Computed values

## Rb4BaF5 (space group I4/m)
DFT (r2SCAN) results
net magnetic moment μ: 0.00 Bohr magnetons per atom

## ordered Sr0.5Ca0.5CdO2 (space group Cmmm)
DFT (r2SCAN) results
atomic volume: 14.1 A^3/atom

## MgZrI6 (space group P-31c)
r2SCAN+rVV10, without spin-orbit coupling, over all directions results
CBM effective mass: 2.27 mₑ

## LuAl3C3 (space group P63/mmc)
a photodiode's simulation (drift-diffusion, with HSE06's gap and AMSET on r2SCAN's bands) results
remark: for evenly absorbed light, since the calculation absorbs none
photodiode 3 dB bandwidth: 4.97 GHz
saturation current density J_sat: 4287.0 A/cm²